Ti(CH<sub>3</sub>C(CH<sub>2</sub>)CH<sub>3</sub>)(CH<sub>3</sub>)Cl<sub>2</sub> adsorbed on the Al-terminated Al<sub>3</sub>Ti(110) surface / rev-vdW-DF2 / shortest bond from adsorbate Ti to surface Ti: 2.71 Å / shortest bond from adsorbate Ti to surface Al: 2.71 Å / shortest bond from adsorbate C to surface Al: 2.09 Å / shortest bond from adsorbate Cl to surface Al: 2.35 Å / longest Ti-C bond length within the adsorbate: 2.43 Å / longest C-C bond length within the adsorbate: 1.55 Å
TiHCl<sub>3</sub>* on γ-TiAl(110) with Al termination / rev-vdW-DF2 / shortest bond from adsorbate Ti to surface Ti: 2.72 Å / shortest bond from adsorbate Ti to surface Al: 2.80 Å / shortest bond from adsorbate Cl to surface Al: 2.33 Å / shortest bond from adsorbate H to surface Al: 1.73 Å / longest Ti-Cl bond length within the adsorbate: 2.48 Å / Ti-H bond length within the adsorbate: 1.85 Å